Relaxed structures from a DFT study of the reaction O-Ga(NMe2)2* + H2O → O-Ga(NMe2)(OH)* + HNMe2 (co-reactant's ligand exchange; following O-H* + Ga(NMe2)3 → O-Ga(NMe2)2* + HNMe2; the grafted Ga is bonded to one O and one OH of the surface) on hydroxylated rutile SnO2(110), with 4.7 terminal OH and 4.7 bridging OH per nm²

They can include metastable forms and reference structures, such as a clean host or a free molecule. Learned potentials proposed many of the starting structures, and made any amorphous part.

A slab (C2GaH30NO109Sn48), relaxed in r2SCAN+rVV10 with the first 90 atoms held:
191
Lattice="11.7086 0 0 4.0184 10.9974 0 0 0 32.5" pbc="T T F"
H 0.828 0.143 6.003
H 3.453 1.976 6.006
H 6.062 3.806 6
H 8.692 5.643 6.003
H 11.317 7.475 6.007
H 13.927 9.304 6.001
O 2.922 1.295 6.444
O 5.537 3.125 6.444
O 8.164 4.962 6.444
O 10.786 6.794 6.445
O 13.402 8.622 6.445
O 4.319 10.459 6.444
H 6.565 1.755 6.693
H 9.187 3.588 6.692
H 11.807 5.422 6.694
H 2.718 7.256 6.695
H 5.341 9.089 6.694
H 7.963 10.921 6.693
O 7.095 1.01 7.107
O 9.716 2.843 7.107
O 12.337 4.676 7.109
O 3.249 6.51 7.108
O 5.871 8.343 7.108
O 8.492 10.176 7.108
O 9.669 0.12 8.24
O 12.29 1.953 8.241
O 3.202 3.786 8.242
O 5.824 5.618 8.24
O 8.445 7.452 8.241
O 11.066 9.284 8.242
Sn 2.659 1.777 8.392
Sn 5.279 3.61 8.392
Sn 7.901 5.443 8.391
Sn 10.522 7.275 8.392
Sn 13.143 9.109 8.392
Sn 4.056 10.942 8.392
Sn 8.5 1.793 8.464
Sn 11.122 3.626 8.466
Sn 2.034 5.459 8.466
Sn 4.655 7.292 8.465
Sn 7.277 9.125 8.466
Sn 9.898 10.958 8.466
O 4.719 1.633 8.638
O 7.339 3.466 8.635
O 9.961 5.299 8.638
O 12.582 7.132 8.638
O 3.494 8.965 8.635
O 6.116 10.798 8.637
O 7.262 0.776 9.745
O 9.883 2.609 9.745
O 12.504 4.442 9.746
O 3.417 6.274 9.746
O 6.038 8.107 9.745
O 8.659 9.94 9.746
O 11.658 0.071 10.449
O 5.192 3.738 10.449
O 7.813 5.57 10.449
O 2.571 1.904 10.45
O 10.434 7.403 10.45
O 13.056 9.236 10.45
Sn 1.314 0.911 11.747
O 5.114 1.058 11.712
Sn 3.936 2.744 11.747
O 7.735 2.891 11.712
Sn 6.556 4.577 11.747
O 10.356 4.724 11.713
Sn 9.178 6.41 11.747
O 12.977 6.557 11.713
Sn 11.799 8.243 11.747
O 3.89 8.39 11.713
Sn 14.42 10.076 11.748
O 6.511 10.223 11.714
Sn 7.173 0.904 11.802
Sn 9.794 2.737 11.802
Sn 12.415 4.57 11.802
Sn 3.328 6.403 11.802
Sn 5.949 8.236 11.802
Sn 8.57 10.069 11.802
O 9.226 0.759 11.857
O 11.847 2.592 11.857
O 2.76 4.425 11.858
O 5.381 6.258 11.858
O 8.002 8.091 11.858
O 10.623 9.924 11.857
O 2.657 1.782 13.054
O 5.278 3.615 13.054
O 7.899 5.448 13.054
O 10.52 7.28 13.054
O 13.141 9.114 13.054
O 4.054 10.947 13.054
O 7.121 0.966 13.841
O 9.75 2.806 13.84
O 12.381 4.639 13.848
O 3.29 6.46 13.855
O 5.91 8.294 13.856
O 8.521 10.121 13.851
Sn 5.837 0.008 15.145
Sn 11.701 0.007 15.098
O 9.643 0.163 15.053
Sn 2.609 1.846 15.101
Sn 8.465 1.838 15.131
O 12.264 1.993 15.06
Sn 5.231 3.677 15.097
Sn 11.099 3.68 15.135
O 3.175 3.828 15.078
Sn 7.856 5.512 15.101
O 5.803 5.654 15.074
Sn 10.477 7.347 15.098
O 8.423 7.49 15.073
Sn 13.1 9.178 15.105
O 11.043 9.329 15.071
O 4.664 1.695 15.176
O 7.293 3.526 15.185
O 9.913 5.36 15.189
Sn 13.713 5.515 15.171
O 12.533 7.195 15.173
Sn 4.628 7.341 15.165
O 3.447 9.022 15.174
Sn 7.24 9.169 15.175
O 6.069 10.858 15.179
O 7.178 0.89 16.437
O 9.817 2.71 16.421
O 12.424 4.541 16.462
O 3.361 6.371 16.468
O 5.978 8.183 16.478
O 8.601 10.038 16.461
O 11.639 0.092 17.145
O 2.542 1.936 17.166
O 5.176 3.752 17.159
O 7.795 5.602 17.172
O 10.423 7.43 17.16
O 13.049 9.27 17.162
O 5.081 1.112 18.326
O 12.932 6.608 18.258
O 6.456 10.262 18.303
Sn 1.281 0.928 18.436
Sn 3.904 2.777 18.439
Sn 9.774 2.754 18.446
O 7.725 2.967 18.383
Sn 6.52 4.617 18.427
O 10.275 4.742 18.427
Sn 9.163 6.454 18.436
Sn 11.788 8.284 18.433
O 3.872 8.461 18.375
O 9.17 0.763 18.482
Sn 7.127 0.958 18.485
Sn 12.378 4.64 18.529
Sn 3.281 6.472 18.531
Sn 8.526 10.125 18.522
Sn 14.413 10.122 18.466
O 11.839 2.645 18.575
O 2.754 4.447 18.63
O 5.345 6.266 18.624
O 8.02 8.123 18.585
Sn 5.924 8.284 18.562
O 10.606 9.951 18.654
O 11.626 0.168 19.788
O 2.707 1.709 19.815
O 5.314 3.57 19.807
O 7.859 5.504 19.814
O 10.568 7.228 19.806
O 13.17 9.073 19.805
H 3.245 0.937 20.196
H 5.835 2.843 20.233
H 11.082 6.501 20.249
H 13.699 8.329 20.224
H 8.295 4.899 20.43
O 7.032 1.43 20.466
O 9.654 2.528 20.528
O 12.234 5.102 20.478
O 2.969 6.894 20.476
O 5.961 8.532 20.531
O 8.225 10.574 20.469
H 8.773 2.11 20.682
H 2.346 6.234 20.825
H 7.639 9.899 20.852
H 6.646 0.713 20.988
H 12.13 4.285 21.014
H 5.344 7.931 20.966
Ga 11.014 1.295 21.209
H 1.439 2.295 21.315
O 12.266 2.529 21.631
H 3.583 9.514 21.896
N 10.102 0.196 22.356
H 13.719 9.145 22.621
C 14.563 9.847 22.638
H 8.846 1.718 23.075
H 8.229 0.075 23.306
C 9.139 0.692 23.307
H 15.029 9.773 23.633
H 9.535 0.681 24.335

A slab (C2GaH30NO109Sn48), relaxed in r2SCAN+rVV10 with the first 90 atoms held:
191
Lattice="11.7086 0 0 4.0184 10.9974 0 0 0 32.5" pbc="T T F"
H 0.828 0.143 6.003
H 3.453 1.976 6.006
H 6.062 3.806 6
H 8.692 5.643 6.003
H 11.317 7.475 6.007
H 13.927 9.304 6.001
O 2.922 1.295 6.444
O 5.537 3.125 6.444
O 8.164 4.962 6.444
O 10.786 6.794 6.445
O 13.402 8.622 6.445
O 4.319 10.459 6.444
H 6.565 1.755 6.693
H 9.187 3.588 6.692
H 11.807 5.422 6.694
H 2.718 7.256 6.695
H 5.341 9.089 6.694
H 7.963 10.921 6.693
O 7.095 1.01 7.107
O 9.716 2.843 7.107
O 12.337 4.676 7.109
O 3.249 6.51 7.108
O 5.871 8.343 7.108
O 8.492 10.176 7.108
O 9.669 0.12 8.24
O 12.29 1.953 8.241
O 3.202 3.786 8.242
O 5.824 5.618 8.24
O 8.445 7.452 8.241
O 11.066 9.284 8.242
Sn 2.659 1.777 8.392
Sn 5.279 3.61 8.392
Sn 7.901 5.443 8.391
Sn 10.522 7.275 8.392
Sn 13.143 9.109 8.392
Sn 4.056 10.942 8.392
Sn 8.5 1.793 8.464
Sn 11.122 3.626 8.466
Sn 2.034 5.459 8.466
Sn 4.655 7.292 8.465
Sn 7.277 9.125 8.466
Sn 9.898 10.958 8.466
O 4.719 1.633 8.638
O 7.339 3.466 8.635
O 9.961 5.299 8.638
O 12.582 7.132 8.638
O 3.494 8.965 8.635
O 6.116 10.798 8.637
O 7.262 0.776 9.745
O 9.883 2.609 9.745
O 12.504 4.442 9.746
O 3.417 6.274 9.746
O 6.038 8.107 9.745
O 8.659 9.94 9.746
O 11.658 0.071 10.449
O 5.192 3.738 10.449
O 7.813 5.57 10.449
O 2.571 1.904 10.45
O 10.434 7.403 10.45
O 13.056 9.236 10.45
Sn 1.314 0.911 11.747
O 5.114 1.058 11.712
Sn 3.936 2.744 11.747
O 7.735 2.891 11.712
Sn 6.556 4.577 11.747
O 10.356 4.724 11.713
Sn 9.178 6.41 11.747
O 12.977 6.557 11.713
Sn 11.799 8.243 11.747
O 3.89 8.39 11.713
Sn 14.42 10.076 11.748
O 6.511 10.223 11.714
Sn 7.173 0.904 11.802
Sn 9.794 2.737 11.802
Sn 12.415 4.57 11.802
Sn 3.328 6.403 11.802
Sn 5.949 8.236 11.802
Sn 8.57 10.069 11.802
O 9.226 0.759 11.857
O 11.847 2.592 11.857
O 2.76 4.425 11.858
O 5.381 6.258 11.858
O 8.002 8.091 11.858
O 10.623 9.924 11.857
O 2.657 1.782 13.054
O 5.278 3.615 13.054
O 7.899 5.448 13.054
O 10.52 7.28 13.054
O 13.141 9.114 13.054
O 4.054 10.947 13.054
O 7.121 0.967 13.841
O 9.75 2.806 13.841
O 12.381 4.638 13.849
O 3.29 6.459 13.855
O 5.909 8.294 13.855
O 8.521 10.121 13.851
Sn 5.838 0.008 15.144
Sn 11.701 0.007 15.097
O 9.643 0.163 15.053
Sn 2.608 1.846 15.102
Sn 8.466 1.838 15.131
O 12.264 1.994 15.059
Sn 5.232 3.677 15.096
Sn 11.099 3.68 15.137
O 3.176 3.829 15.08
Sn 7.856 5.512 15.102
O 5.803 5.654 15.074
Sn 10.477 7.347 15.098
O 8.423 7.49 15.073
Sn 13.101 9.178 15.104
O 11.043 9.329 15.072
O 4.663 1.695 15.175
O 7.294 3.526 15.185
O 9.913 5.36 15.19
Sn 13.712 5.516 15.171
O 12.532 7.195 15.173
Sn 4.629 7.34 15.166
O 3.448 9.022 15.176
Sn 7.239 9.169 15.174
O 6.069 10.858 15.179
O 7.177 0.893 16.437
O 9.817 2.708 16.425
O 12.423 4.542 16.463
O 3.359 6.374 16.468
O 5.979 8.183 16.478
O 8.602 10.036 16.458
O 11.637 0.096 17.146
O 2.537 1.937 17.166
O 5.181 3.75 17.158
O 7.796 5.6 17.174
O 10.423 7.428 17.16
O 13.052 9.27 17.161
O 5.076 1.112 18.315
O 12.932 6.61 18.254
O 6.456 10.263 18.297
Sn 1.279 0.926 18.441
Sn 3.903 2.78 18.433
O 7.731 2.968 18.402
Sn 6.52 4.617 18.43
O 10.273 4.736 18.437
Sn 9.165 6.453 18.438
Sn 11.788 8.285 18.43
O 3.877 8.464 18.382
O 9.161 0.757 18.488
Sn 7.121 0.961 18.484
Sn 9.778 2.744 18.452
Sn 12.377 4.643 18.531
Sn 3.281 6.474 18.53
Sn 8.524 10.126 18.516
Sn 14.416 10.124 18.465
O 11.843 2.648 18.58
O 2.755 4.45 18.633
O 5.342 6.264 18.615
O 8.022 8.125 18.585
Sn 5.929 8.28 18.564
O 10.605 9.951 18.651
O 11.61 0.181 19.801
O 2.714 1.707 19.813
O 5.312 3.568 19.804
O 7.851 5.517 19.812
O 10.57 7.229 19.804
O 13.176 9.069 19.801
H 3.255 0.935 20.193
H 5.836 2.839 20.226
H 13.706 8.318 20.213
H 11.086 6.505 20.251
O 6.992 1.411 20.469
O 9.693 2.492 20.535
H 8.266 4.941 20.468
O 12.241 5.116 20.478
O 2.957 6.914 20.473
O 5.994 8.516 20.531
O 8.233 10.584 20.466
H 8.808 2.117 20.736
H 2.337 6.253 20.826
H 7.646 9.912 20.854
H 6.509 0.728 20.953
H 12.164 4.3 21.021
H 5.243 8.092 20.962
H 1.513 2.34 21.237
Ga 11.086 1.337 21.26
O 12.365 2.557 21.626
H 12.64 10.79 21.81
H 13.56 9.516 22.616
N 10.39 0.463 22.718
C 13.27 10.576 22.673
H 12.663 10.696 23.582
C 11.265 0.2 23.839
H 0.388 0.906 23.849
H 3.985 10.176 23.82
H 10.714 0.309 24.783

A slab (C2GaH30NO109Sn48), relaxed in r2SCAN+rVV10 with the first 90 atoms held:
191
Lattice="11.7086 0 0 4.0184 10.9974 0 0 0 32.5" pbc="T T F"
H 0.828 0.143 6.003
H 3.453 1.976 6.006
H 6.062 3.806 6
H 8.692 5.643 6.003
H 11.317 7.475 6.007
H 13.927 9.304 6.001
O 2.922 1.295 6.444
O 5.537 3.125 6.444
O 8.164 4.962 6.444
O 10.786 6.794 6.445
O 13.402 8.622 6.445
O 4.319 10.459 6.444
H 6.565 1.755 6.693
H 9.187 3.588 6.692
H 11.807 5.422 6.694
H 2.718 7.256 6.695
H 5.341 9.089 6.694
H 7.963 10.921 6.693
O 7.095 1.01 7.107
O 9.716 2.843 7.107
O 12.337 4.676 7.109
O 3.249 6.51 7.108
O 5.871 8.343 7.108
O 8.492 10.176 7.108
O 9.669 0.12 8.24
O 12.29 1.953 8.241
O 3.202 3.786 8.242
O 5.824 5.618 8.24
O 8.445 7.452 8.241
O 11.066 9.284 8.242
Sn 2.659 1.777 8.392
Sn 5.279 3.61 8.392
Sn 7.901 5.443 8.391
Sn 10.522 7.275 8.392
Sn 13.143 9.109 8.392
Sn 4.056 10.942 8.392
Sn 8.5 1.793 8.464
Sn 11.122 3.626 8.466
Sn 2.034 5.459 8.466
Sn 4.655 7.292 8.465
Sn 7.277 9.125 8.466
Sn 9.898 10.958 8.466
O 4.719 1.633 8.638
O 7.339 3.466 8.635
O 9.961 5.299 8.638
O 12.582 7.132 8.638
O 3.494 8.965 8.635
O 6.116 10.798 8.637
O 7.262 0.776 9.745
O 9.883 2.609 9.745
O 12.504 4.442 9.746
O 3.417 6.274 9.746
O 6.038 8.107 9.745
O 8.659 9.94 9.746
O 11.658 0.071 10.449
O 5.192 3.738 10.449
O 7.813 5.57 10.449
O 2.571 1.904 10.45
O 10.434 7.403 10.45
O 13.056 9.236 10.45
Sn 1.314 0.911 11.747
O 5.114 1.058 11.712
Sn 3.936 2.744 11.747
O 7.735 2.891 11.712
Sn 6.556 4.577 11.747
O 10.356 4.724 11.713
Sn 9.178 6.41 11.747
O 12.977 6.557 11.713
Sn 11.799 8.243 11.747
O 3.89 8.39 11.713
Sn 14.42 10.076 11.748
O 6.511 10.223 11.714
Sn 7.173 0.904 11.802
Sn 9.794 2.737 11.802
Sn 12.415 4.57 11.802
Sn 3.328 6.403 11.802
Sn 5.949 8.236 11.802
Sn 8.57 10.069 11.802
O 9.226 0.759 11.857
O 11.847 2.592 11.857
O 2.76 4.425 11.858
O 5.381 6.258 11.858
O 8.002 8.091 11.858
O 10.623 9.924 11.857
O 2.657 1.782 13.054
O 5.278 3.615 13.054
O 7.899 5.448 13.054
O 10.52 7.28 13.054
O 13.141 9.114 13.054
O 4.054 10.947 13.054
O 7.12 0.965 13.846
O 9.748 2.807 13.842
O 12.377 4.64 13.847
O 3.291 6.463 13.855
O 5.906 8.294 13.855
O 8.526 10.125 13.852
O 9.642 0.164 15.049
Sn 11.699 0.007 15.097
Sn 2.61 1.847 15.096
Sn 8.462 1.837 15.132
O 12.263 1.994 15.061
Sn 5.231 3.679 15.095
Sn 11.098 3.679 15.137
O 3.176 3.83 15.072
Sn 7.854 5.51 15.101
O 5.801 5.657 15.07
Sn 10.477 7.348 15.098
O 8.422 7.487 15.074
Sn 13.1 9.182 15.109
O 11.045 9.33 15.076
Sn 5.843 0.012 15.16
O 4.667 1.695 15.172
O 7.292 3.526 15.185
O 9.912 5.36 15.194
Sn 13.713 5.517 15.161
O 12.534 7.2 15.184
Sn 4.627 7.341 15.17
O 3.445 9.021 15.175
Sn 7.239 9.168 15.165
O 6.067 10.859 15.184
O 9.812 2.702 16.423
O 8.604 10.018 16.449
O 7.2 0.886 16.461
O 12.426 4.554 16.453
O 3.348 6.377 16.473
O 5.977 8.186 16.477
O 11.619 0.087 17.145
O 2.544 1.945 17.152
O 5.176 3.762 17.152
O 7.786 5.595 17.173
O 10.426 7.433 17.163
O 13.051 9.288 17.176
O 5.06 1.102 18.247
O 12.921 6.602 18.316
O 6.459 10.26 18.294
Sn 1.287 0.926 18.409
Sn 3.909 2.776 18.427
Sn 9.774 2.759 18.444
O 7.735 2.971 18.419
Sn 6.512 4.614 18.438
O 10.281 4.756 18.4
Sn 9.155 6.454 18.424
Sn 11.786 8.292 18.436
O 3.864 8.463 18.385
Sn 7.113 0.972 18.527
O 11.854 2.637 18.5
Sn 12.381 4.626 18.515
Sn 3.281 6.472 18.535
Sn 8.527 10.124 18.5
Sn 14.41 10.132 18.492
O 9.169 0.788 18.625
O 2.751 4.449 18.645
O 5.341 6.268 18.619
O 8.017 8.124 18.584
Sn 5.92 8.284 18.562
O 10.604 9.951 18.648
O 11.654 0.171 19.783
O 2.715 1.701 19.797
O 5.309 3.553 19.795
O 7.851 5.512 19.812
O 10.542 7.247 19.81
O 13.166 9.066 19.819
H 3.257 0.931 20.171
H 5.83 2.786 20.201
H 13.697 8.325 20.234
H 11.029 6.548 20.297
H 8.245 4.901 20.448
O 6.746 1.404 20.463
O 9.932 2.772 20.536
O 12.121 4.906 20.498
O 3.007 6.903 20.489
O 5.961 8.527 20.531
O 8.255 10.596 20.453
H 10.504 3.543 20.724
H 6.154 0.732 20.833
H 2.45 6.222 20.892
H 7.693 9.92 20.866
H 12.373 4.118 21.028
H 5.308 7.956 20.954
Ga 11.044 1.29 21.206
H 1.546 2.122 21.322
O 12.409 2.379 21.711
H 3.735 9.643 22.124
N 10.04 0.214 22.283
H 8.475 1.576 22.573
H 13.8 9.142 22.552
C 14.558 9.923 22.699
H 12.039 10.88 22.753
C 8.821 0.612 22.942
H 14.826 9.917 23.767
H 8.956 0.673 24.033

A slab (C2GaH30NO109Sn48), relaxed in r2SCAN+rVV10 with the first 90 atoms held:
191
Lattice="11.7086 0 0 4.0184 10.9974 0 0 0 32.5" pbc="T T F"
H 0.828 0.143 6.003
H 3.453 1.976 6.006
H 6.062 3.806 6
H 8.692 5.643 6.003
H 11.317 7.475 6.007
H 13.927 9.304 6.001
O 2.922 1.295 6.444
O 5.537 3.125 6.444
O 8.164 4.962 6.444
O 10.786 6.794 6.445
O 13.402 8.622 6.445
O 4.319 10.459 6.444
H 6.565 1.755 6.693
H 9.187 3.588 6.692
H 11.807 5.422 6.694
H 2.718 7.256 6.695
H 5.341 9.089 6.694
H 7.963 10.921 6.693
O 7.095 1.01 7.107
O 9.716 2.843 7.107
O 12.337 4.676 7.109
O 3.249 6.51 7.108
O 5.871 8.343 7.108
O 8.492 10.176 7.108
O 9.669 0.12 8.24
O 12.29 1.953 8.241
O 3.202 3.786 8.242
O 5.824 5.618 8.24
O 8.445 7.452 8.241
O 11.066 9.284 8.242
Sn 2.659 1.777 8.392
Sn 5.279 3.61 8.392
Sn 7.901 5.443 8.391
Sn 10.522 7.275 8.392
Sn 13.143 9.109 8.392
Sn 4.056 10.942 8.392
Sn 8.5 1.793 8.464
Sn 11.122 3.626 8.466
Sn 2.034 5.459 8.466
Sn 4.655 7.292 8.465
Sn 7.277 9.125 8.466
Sn 9.898 10.958 8.466
O 4.719 1.633 8.638
O 7.339 3.466 8.635
O 9.961 5.299 8.638
O 12.582 7.132 8.638
O 3.494 8.965 8.635
O 6.116 10.798 8.637
O 7.262 0.776 9.745
O 9.883 2.609 9.745
O 12.504 4.442 9.746
O 3.417 6.274 9.746
O 6.038 8.107 9.745
O 8.659 9.94 9.746
O 11.658 0.071 10.449
O 5.192 3.738 10.449
O 7.813 5.57 10.449
O 2.571 1.904 10.45
O 10.434 7.403 10.45
O 13.056 9.236 10.45
Sn 1.314 0.911 11.747
O 5.114 1.058 11.712
Sn 3.936 2.744 11.747
O 7.735 2.891 11.712
Sn 6.556 4.577 11.747
O 10.356 4.724 11.713
Sn 9.178 6.41 11.747
O 12.977 6.557 11.713
Sn 11.799 8.243 11.747
O 3.89 8.39 11.713
Sn 14.42 10.076 11.748
O 6.511 10.223 11.714
Sn 7.173 0.904 11.802
Sn 9.794 2.737 11.802
Sn 12.415 4.57 11.802
Sn 3.328 6.403 11.802
Sn 5.949 8.236 11.802
Sn 8.57 10.069 11.802
O 9.226 0.759 11.857
O 11.847 2.592 11.857
O 2.76 4.425 11.858
O 5.381 6.258 11.858
O 8.002 8.091 11.858
O 10.623 9.924 11.857
O 2.657 1.782 13.054
O 5.278 3.615 13.054
O 7.899 5.448 13.054
O 10.52 7.28 13.054
O 13.141 9.114 13.054
O 4.054 10.947 13.054
O 7.127 0.962 13.844
O 9.754 2.8 13.844
O 8.529 10.12 13.849
O 12.382 4.631 13.851
O 3.29 6.453 13.853
O 5.91 8.292 13.852
Sn 5.841 0.011 15.149
Sn 11.703 0.005 15.099
O 9.645 0.161 15.062
Sn 2.609 1.844 15.103
Sn 8.47 1.838 15.139
O 12.265 1.991 15.068
Sn 5.234 3.674 15.096
Sn 11.097 3.677 15.144
O 3.176 3.827 15.092
Sn 7.86 5.505 15.099
O 5.805 5.653 15.079
Sn 10.478 7.345 15.099
O 8.423 7.488 15.076
Sn 13.103 9.175 15.106
O 11.044 9.329 15.086
O 4.663 1.693 15.168
O 7.295 3.522 15.173
O 9.917 5.358 15.178
Sn 13.708 5.513 15.171
O 12.532 7.195 15.167
Sn 4.627 7.336 15.158
O 3.451 9.021 15.171
Sn 7.244 9.169 15.162
O 6.071 10.855 15.177
O 7.176 0.901 16.445
O 9.815 2.711 16.438
O 12.418 4.543 16.468
O 3.343 6.393 16.462
O 5.975 8.195 16.465
O 8.587 10.051 16.456
O 11.65 0.08 17.152
O 2.546 1.912 17.171
O 5.197 3.729 17.154
O 7.821 5.569 17.162
O 10.431 7.411 17.16
O 13.073 9.253 17.165
O 5.077 1.109 18.316
O 12.931 6.606 18.262
Sn 1.279 0.923 18.45
Sn 3.909 2.778 18.429
O 7.737 2.974 18.426
Sn 6.528 4.616 18.428
Sn 9.165 6.443 18.442
Sn 11.789 8.281 18.428
O 3.9 8.467 18.438
O 6.447 10.242 18.382
O 9.166 0.754 18.485
Sn 7.125 0.963 18.496
Sn 9.777 2.746 18.475
Sn 12.375 4.639 18.538
O 10.269 4.734 18.453
O 5.321 6.244 18.529
Sn 3.276 6.468 18.525
O 8.04 8.134 18.538
Sn 5.944 8.251 18.533
Sn 8.534 10.126 18.513
Sn 14.42 10.123 18.474
O 11.846 2.642 18.584
O 2.753 4.441 18.615
O 10.614 9.948 18.632
O 11.626 0.163 19.817
O 2.723 1.707 19.818
O 5.308 3.578 19.801
O 7.793 5.597 19.817
O 10.564 7.237 19.805
O 13.177 9.064 19.804
H 3.262 0.947 20.203
H 5.835 2.86 20.237
H 13.705 8.317 20.221
H 7.308 6.304 20.297
H 11.067 6.514 20.264
O 6.976 1.392 20.475
O 9.734 2.467 20.542
O 12.262 5.108 20.484
O 2.977 6.882 20.476
O 6.188 8.081 20.519
O 8.299 10.575 20.474
H 8.834 2.168 20.786
H 2.349 6.224 20.822
H 6.464 0.712 20.935
H 5.345 7.873 20.943
H 7.779 9.877 20.899
H 12.171 4.295 21.028
H 1.535 2.327 21.248
Ga 11.104 1.324 21.282
O 12.389 2.537 21.646
H 12.67 10.763 21.808
H 13.575 9.497 22.648
N 10.407 0.444 22.735
C 13.287 10.559 22.684
H 12.664 10.692 23.581
C 11.256 0.214 23.882
H 0.375 0.924 23.893
H 3.98 10.191 23.902
H 10.683 0.345 24.81

A slab (C2GaH30NO109Sn48), relaxed in r2SCAN+rVV10 with the first 90 atoms held:
191
Lattice="11.7086 0 0 4.0184 10.9974 0 0 0 32.5" pbc="T T F"
H 0.828 0.143 6.003
H 3.453 1.976 6.006
H 6.062 3.806 6
H 8.692 5.643 6.003
H 11.317 7.475 6.007
H 13.927 9.304 6.001
O 2.922 1.295 6.444
O 5.537 3.125 6.444
O 8.164 4.962 6.444
O 10.786 6.794 6.445
O 13.402 8.622 6.445
O 4.319 10.459 6.444
H 6.565 1.755 6.693
H 9.187 3.588 6.692
H 11.807 5.422 6.694
H 2.718 7.256 6.695
H 5.341 9.089 6.694
H 7.963 10.921 6.693
O 7.095 1.01 7.107
O 9.716 2.843 7.107
O 12.337 4.676 7.109
O 3.249 6.51 7.108
O 5.871 8.343 7.108
O 8.492 10.176 7.108
O 9.669 0.12 8.24
O 12.29 1.953 8.241
O 3.202 3.786 8.242
O 5.824 5.618 8.24
O 8.445 7.452 8.241
O 11.066 9.284 8.242
Sn 2.659 1.777 8.392
Sn 5.279 3.61 8.392
Sn 7.901 5.443 8.391
Sn 10.522 7.275 8.392
Sn 13.143 9.109 8.392
Sn 4.056 10.942 8.392
Sn 8.5 1.793 8.464
Sn 11.122 3.626 8.466
Sn 2.034 5.459 8.466
Sn 4.655 7.292 8.465
Sn 7.277 9.125 8.466
Sn 9.898 10.958 8.466
O 4.719 1.633 8.638
O 7.339 3.466 8.635
O 9.961 5.299 8.638
O 12.582 7.132 8.638
O 3.494 8.965 8.635
O 6.116 10.798 8.637
O 7.262 0.776 9.745
O 9.883 2.609 9.745
O 12.504 4.442 9.746
O 3.417 6.274 9.746
O 6.038 8.107 9.745
O 8.659 9.94 9.746
O 11.658 0.071 10.449
O 5.192 3.738 10.449
O 7.813 5.57 10.449
O 2.571 1.904 10.45
O 10.434 7.403 10.45
O 13.056 9.236 10.45
Sn 1.314 0.911 11.747
O 5.114 1.058 11.712
Sn 3.936 2.744 11.747
O 7.735 2.891 11.712
Sn 6.556 4.577 11.747
O 10.356 4.724 11.713
Sn 9.178 6.41 11.747
O 12.977 6.557 11.713
Sn 11.799 8.243 11.747
O 3.89 8.39 11.713
Sn 14.42 10.076 11.748
O 6.511 10.223 11.714
Sn 7.173 0.904 11.802
Sn 9.794 2.737 11.802
Sn 12.415 4.57 11.802
Sn 3.328 6.403 11.802
Sn 5.949 8.236 11.802
Sn 8.57 10.069 11.802
O 9.226 0.759 11.857
O 11.847 2.592 11.857
O 2.76 4.425 11.858
O 5.381 6.258 11.858
O 8.002 8.091 11.858
O 10.623 9.924 11.857
O 2.657 1.782 13.054
O 5.278 3.615 13.054
O 7.899 5.448 13.054
O 10.52 7.28 13.054
O 13.141 9.114 13.054
O 4.054 10.947 13.054
O 7.124 0.971 13.847
O 9.748 2.806 13.844
O 12.374 4.638 13.849
O 3.28 6.463 13.85
O 5.902 8.297 13.845
O 8.529 10.137 13.846
O 12.265 1.997 15.049
Sn 11.699 0.016 15.097
O 9.645 0.161 15.057
Sn 2.607 1.844 15.106
Sn 5.231 3.681 15.098
O 3.174 3.825 15.065
Sn 7.855 5.515 15.098
O 5.799 5.663 15.055
Sn 4.618 7.339 15.149
Sn 10.477 7.348 15.107
O 8.421 7.496 15.057
Sn 7.246 9.177 15.138
Sn 13.094 9.179 15.102
O 11.038 9.327 15.057
Sn 5.843 0.011 15.163
O 4.665 1.695 15.184
Sn 8.469 1.844 15.151
O 7.289 3.531 15.183
Sn 11.092 3.68 15.151
O 9.912 5.365 15.182
Sn 13.712 5.51 15.164
O 12.533 7.193 15.183
O 3.446 9.025 15.181
O 6.066 10.856 15.172
O 7.208 0.855 16.444
O 9.832 2.697 16.442
O 5.974 8.207 16.44
O 12.442 4.538 16.458
O 3.359 6.371 16.467
O 8.579 10.023 16.459
O 11.646 0.104 17.146
O 5.147 3.798 17.149
O 2.522 1.915 17.167
O 7.781 5.639 17.153
O 10.415 7.459 17.171
O 13.034 9.264 17.155
O 5.069 1.111 18.253
O 7.689 2.951 18.261
O 10.315 4.785 18.278
Sn 3.906 2.771 18.421
Sn 6.538 4.608 18.422
Sn 9.159 6.453 18.438
O 12.961 6.624 18.365
O 3.854 8.43 18.392
Sn 14.386 10.138 18.422
O 6.452 10.249 18.406
Sn 1.263 0.943 18.478
Sn 7.133 0.965 18.502
Sn 9.749 2.81 18.501
Sn 12.374 4.635 18.519
Sn 3.302 6.442 18.538
Sn 5.916 8.28 18.475
Sn 11.786 8.292 18.471
Sn 8.532 10.136 18.525
O 9.199 0.826 18.583
O 11.823 2.633 18.645
O 2.731 4.433 18.601
O 5.395 6.29 18.61
O 10.594 9.955 18.61
O 7.981 8.122 18.666
O 2.68 1.763 19.803
O 5.31 3.569 19.781
O 7.935 5.404 19.795
O 10.554 7.237 19.814
O 13.088 9.25 19.758
O 4.031 10.922 19.768
H 5.841 2.825 20.195
H 8.463 4.661 20.21
H 11.081 6.496 20.231
H 3.173 1.042 20.279
O 6.872 1.438 20.449
O 9.496 3.264 20.46
O 12.12 5.066 20.477
O 8.396 10.648 20.474
O 3.313 6.522 20.551
O 5.688 8.441 20.568
H 13.605 9.056 20.634
H 6.306 0.766 20.861
H 8.948 2.588 20.884
H 11.565 4.387 20.888
H 2.686 5.873 20.899
H 5.325 7.584 20.851
H 7.899 10.007 20.997
Ga 4.532 9.864 21.246
H 3.138 7.99 21.419
O 14.713 8.94 21.651
H 12.191 1.67 21.819
N 5.617 10.938 22.254
C 1.125 1.269 22.606
H 1.973 1.956 22.719
H 6.787 9.36 23.001
C 6.463 10.366 23.282
H 7.363 10.98 23.418
H 0.56 1.282 23.551
H 5.965 10.294 24.261
